Compound  Case  Theory  Remark  Result
amorphous InGaZnO4  O atom (bonded to 1 In, 1 Ga and 1 Zn at 1.82 to 2.25 Å), pristine structure from quench run 5  HSE06 on r2SCAN geometries  such values missed their lab check; a learned potential made the glass  quadrupole coupling C_Q of ¹⁷O 4.33 MHz
the gas-phase dissociative ionization e⁻ + AsH(NMe2) → AsH⁺ + NMe2 + 2 e⁻  -  B2GP-PLYP-D3(BJ)//ωB97X-D3(BJ)  not checked against measurements  thermochemical threshold energy at 0 K 11.87 eV
reaction Al(CH2CHCH2)(N(CH3)2)2* → Al(N(CH3)2)2* + CH2CHCH2* on Al/Ir-terminated IrAl(110)  -  r2SCAN+rVV10//rev-vdW-DF2  the same calculation in rev-vdW-DF2 missed its lab check  activation barrier from the adsorbed reactant 0.36 eV; energy of the transition state relative to the gas-phase reactant -3.56 eV
an isolated pair of neutral K and Mn atoms  lowest electronic state found, spin-unrestricted  scalar-relativistic CCSD(T)  unlike r2SCAN's  net number of unpaired spins (1.2 Å apart) 2; net number of unpaired spins (1.3 Å apart) 2; net number of unpaired spins (1.4 Å apart) 2; net number of unpaired spins (2.4 Å apart) 6; net number of unpaired spins (2.6 Å apart) 6; net number of unpaired spins (2.8 Å apart) 6